{"formula": "Cs3IO2(IO3)2", "sg": "Cm", "xc": "r2SCAN+rVV10", "net moment [μB per atom]": 0.00}
{"formula": "CrCoP", "sg": "#62", "xc": "PBE", "net moment [μB per atom]": 0.00}
{"formula": "K2Na3V5O10", "sg": "#166", "xc": "r2SCAN", "net moment [μB per atom]": 0.00}
{"formula": "RbAgCdTe2", "sg": "#119", "xc": "HSEsol", "net moment [μB per atom]": 0.00}
{"formula": "KNiP3O9", "sg": "R3", "xc": "r2SCAN", "remark": "the magnetic order is undecided", "net moment [μB per atom]": 0.14}
{"formula": "Ba3SrSnTeS4", "sg": "P4/nmm", "xc": "r2SCAN", "net moment [μB per atom]": 0.00}
{"formula": "Li2NiFe3F12", "sg": "#3", "xc": "r2SCAN+U", "net moment [μB per atom]": 0.67}
{"formula": "Mn2CrBr2Cl4", "sg": "#14", "xc": "r2SCAN+U+rVV10", "net moment [μB per atom]": 0.00}
{"formula": "CaZn2N2", "sg": "#164", "xc": "HSE06", "net moment [μB per atom]": 0.00}
{"formula": "KAg3ZnS3", "sg": "#188", "xc": "r2SCAN+rVV10", "net moment [μB per atom]": 0.00}
{"formula": "Na5Hg2", "sg": "#72", "xc": "PBE", "net moment [μB per atom]": 0.00}
{"formula": "Mn2Ni2GeAs", "sg": "#115", "xc": "PBE", "net moment [μB per atom]": 1.17}
{"formula": "LiMnO(AsO4)", "sg": "#2", "xc": "r2SCAN+U", "net moment [μB per atom]": 0.00}
{"formula": "Hf2F", "sg": "#166", "xc": "r2SCAN+rVV10", "net moment [μB per atom]": 0.00}
{"formula": "Th3GaN", "sg": "#221", "xc": "r2SCAN", "net moment [μB per atom]": 0.00}
{"formula": "Cs3AgS2", "sg": "R-3c", "xc": "r2SCAN+rVV10", "net moment [μB per atom]": 0.00}
{"formula": "Cu3AlS4", "sg": "#121", "xc": "r2SCAN+rVV10", "net moment [μB per atom]": 0.00}
{"formula": "K2HgPdF6", "sg": "#14", "xc": "r2SCAN", "net moment [μB per atom]": 0.00}
{"formula": "Rb3CuC4", "sg": "I4/mmm", "xc": "r2SCAN", "net moment [μB per atom]": 0.00}
{"formula": "NaIrSe2", "sg": "#164", "xc": "r2SCAN+rVV10", "net moment [μB per atom]": 0.00}
{"formula": "Ni6CuBe2", "sg": "Immm", "xc": "r2SCAN", "net moment [μB per atom]": 0.24}
{"formula": "Li5CuS3", "sg": "#119", "xc": "r2SCAN", "net moment [μB per atom]": 0.00}
{"formula": "PtBi2", "sg": "#139", "xc": "PBE", "net moment [μB per atom]": 0.00}
{"formula": "Mn2PtGe", "sg": "#123", "xc": "r2SCAN", "net moment [μB per atom]": 0.00}
{"formula": "TlAuTe", "sg": "#198", "xc": "r2SCAN+rVV10", "net moment [μB per atom]": 0.00}
{"formula": "Rb3ScF6", "sg": "#225", "xc": "PBE0", "net moment [μB per atom]": 0.00}
{"formula": "LiV2O4", "sg": "#8", "xc": "r2SCAN+U", "net moment [μB per atom]": 0.43}
{"formula": "LiZn2AlS4", "sg": "Pmn21", "xc": "PBE", "net moment [μB per atom]": 0.00}
{"formula": "Sc2BPS6", "sg": "#147", "xc": "r2SCAN+rVV10", "net moment [μB per atom]": 0.00}
{"formula": "TiTcS2Br2", "sg": "#44", "xc": "r2SCAN+rVV10", "net moment [μB per atom]": 0.00}
{"formula": "beta-SnSe", "sg": "#63", "xc": "r2SCAN", "net moment [μB per atom]": 0.00}
{"formula": "CaAc2S4", "sg": "#122", "xc": "r2SCAN", "net moment [μB per atom]": 0.00}